Computed values

hybrid DFT (HSE06) gives Fe_i-H_i in Si (silicon) (charge 0, spin 3/2, about Cs symmetry, nucleus: Si with 4 Si at 2.34 to 2.35 Å, 4.83 Å from the atom with the most spin) (remark: the isotropic part lacks core polarization) a Si-29 contact hyperfine constant of -9.61 MHz and a ²⁹Si dipolar hyperfine coupling T (A∥ = a_iso + 2T) of -1.30 MHz. hybrid DFT (HSE06) predicts that the Si_i defect in 4H-silicon carbide (P63mc) (4H polytype, charge -1, spin 1/2, about C1 symmetry, nucleus: Si with 4 C at 1.88 to 1.92 Å, 2.91 Å from the atom with the most spin) (remark: this charge is never the stable one; the isotropic part lacks core polarization) has a Si-29 contact hyperfine constant of -3.37 MHz and a ²⁹Si dipolar hyperfine coupling T (A∥ = a_iso + 2T) of -1.23 MHz.